Task: estimate the r2SCAN result for the potassium barium tantalum oxide KBa3TaO6 (R-3c).
Answer: Wulff-shape surface energy Σγ_hkl A_hkl/ΣA_hkl 0.76 J/m^2, surface area fraction of the dominant form on the equilibrium crystal shape 46 %, flatness of the equilibrium crystal shape 1, particle elongation (Gibbs–Wulff construction) 1.13, Wadell sphericity of the Wulff polyhedron 0.93 and energy of formation of a 5 nm nanocrystal -2.833 eV atom⁻¹

Task: estimate the r2SCAN result for Hf3SbN2 (P63/mmc).
Answer: atomic volume 14.9 Å³ per atom

Task: estimate the r2SCAN result for KInZr2Te4 (R-3m) (remark: the magnetic order is undecided).
Answer: net spin moment 0.15 Bohr magnetons per atom

Q: What does a learned potential, harmonic, on a structure that the potential relaxed and DFT didn't give for Ga11Bi12BO48 (Cmmm)?
A: The frequency of the softest zone-centre optic mode with a machine-learning interatomic potential (negative when imaginary) is -577 1/cm, the ω_max(Γ) (MLIP, no LO-TO splitting) is 828 1/cm, the MLIP-predicted frequency of the softest cell-doubling mode (negative for an unstable mode) is -578 1/cm, the wavenumber of the largest imaginary mode from a machine-learned force field (written as negative, 0 if absent) is -578 1/cm and the highest phonon frequency from a machine-learned interatomic potential is 852 1/cm.

Task: estimate the HSE06+D3 result for BiMgLi3Cs4Te3 (C2/m).
Answer: calculated E_g^dir 2.13 eV, calculated SOC-corrected band gap 1.64 eV, density 4.90 g/cm3 and ΔE vs. competing phases 22 meV per atom

Task: estimate the the study of a magnetic slab (r²SCAN) result for KMnZnAs2 (I-4m2).
Answer: surface enhancement of the magnetic moment of the most magnetic element -0.01 Bohr magnetons

Task: estimate the r2SCAN result for the (112) surface of Sc2GaAlO6 (P21/c).
Answer: surface energy per unit area 1.53 J/m^2

Task: estimate the r²SCAN+rVV10 result for the calcium arsenide Ca2As (I4/mmm).
Answer: incompressibility 42 GPa

Task: estimate the r2SCAN result for the Nb-Ag compound NbAg (P4/nmm).
Answer: atomic volume 17.9 Å³ per atom

Task: estimate the r²SCAN+rVV10 result for the calcium magnesium ruthenium silicide Ca3Mg2Ru2Si2 (I4/mmm).
Answer: incompressibility 47 GPa

Q: What does r2SCAN give for the titanium molybdenum nitride Ti13Mo6N21 (P-31m)?
A: The formation energy from the elements is -1.42 eV atom⁻¹.

Task: estimate the r²SCAN+rVV10 result for KIr2B2 (I4/mmm).
Answer: incompressibility 76 GPa

Q: What does r2SCAN give for Fe12B4As3 (P42/mmc)?
A: The formation energy from the elements is -0.11 eV atom⁻¹.

Task: estimate the DD-r²SCANH result for zinc blende MgS.
Answer: DD-r²SCANH direct–fundamental gap difference E_g,dir − E_g 0.00 eV

Q: What does r2SCAN give for the Na-Sr-Ag compound NaSrAg (Cmcm)?
A: The average formation energy E_f for a vacancy set is 0.84 eV.

Task: estimate the r²SCAN+U result for the tantalum vanadium oxide TaVO5 (Pnma).
Answer: modulus of rigidity 47 GPa and modulus of elasticity 126 GPa

Task: estimate the HSE06 result for GaKGe4Se10 (I-4).
Answer: calculated band gap 2.64 eV

Task: estimate the TDDFT on the F centre (PBE0, in an embedded cluster) result for the potassium sodium magnesium chloride K3NaMgCl6 (R-3c).
Answer: mean F-center absorption energy (TDDFT) 3.02 eV, photon energy hν of the lowest F-centre band component (TDDFT) 2.92 eV and F-center band splitting (TDDFT) 0.26 eV

Q: What does r2SCAN give for the cesium tantalum sulfide CsTa2S4 (Pmmn)?
A: The net spin moment is 0.00 Bohr magnetons per atom.

Task: estimate the PBEsol result for La3BN3 (P4/mmm).
Answer: net spin moment 0.00 Bohr magnetons per atom

Task: estimate the optB86b-vdW result for HfTe2 (P-3m1).
Answer: density 8.06 g/cm3, ΔE vs. competing phases -91 meV per atom and DOS at E_F 0.29 per eV per atom

Q: What does r2SCAN give for the Mo-Ir compound MoIr2 (P21/m) (elements: metals)?
A: The formation energy of the most stable exchange antisite pair is 0.14 eV.

Task: estimate the r2SCAN result for Sc9Zr10N20 (R-3m).
Answer: net spin moment 0.00 Bohr magnetons per atom

Task: estimate the a fit to the RPA's screening (on r²SCAN's bands) result for Bi7Cs3O9Te3 (P-3).
Answer: range-separation parameter of the model dielectric function 1.11 Å⁻¹

Q: What does r²SCAN+rVV10 give for the silver lead telluride Ag2PbTe3 (P-3m1)?
A: The atomic volume is 27.1 Å³ per atom.

Task: estimate the HSEsol result for Pb16PdZr3Ti12O48 (P4mm).
Answer: atomic volume 12.7 Å³ per atom

Task: estimate the r²SCAN+rVV10 result for the (1 0 0) face of GeAs2O7 (C2).
Answer: semi-local DFT ionization potential (IP) 10.28 eV and E_vac − E_CBM (semilocal DFT) 6.99 eV

Q: What does r2SCAN give for the titanium phosphide TiP2 (C2/m)?
A: The density is 3.93 g/cm3, the cohesive energy per atom is 4.52 eV atom⁻¹ and the DOS at E_F is 0.483 per eV per atom.
Experimentally, TiP2 (phase not stated) has a density of 4.272 g/cm³ (X-ray).

Q: What does r2SCAN give for the (1 1 1) face of actinium osmium germanide AcOsGe3 (Pm-3n)?
A: The surface energy per unit area is 1.09 J/m^2.

Task: estimate the r2SCAN result for interstitial H in PtCu2Be9 (P-4m2).
Answer: H-induced change in net cell magnetic moment (one atom added) 0.00 Bohr magnetons

Task: estimate the r2SCAN result for RhB (P63/mmc).
Answer: density 9.35 g/cm3, ΔE vs. competing phases -64 meV per atom, cohesive energy per atom 6.25 eV atom⁻¹ and DOS at E_F 0.13 per eV per atom

Q: What does HSE06 give for Ag2BiF5 (Pnma)?
A: The net spin moment is 0.00 Bohr magnetons per atom.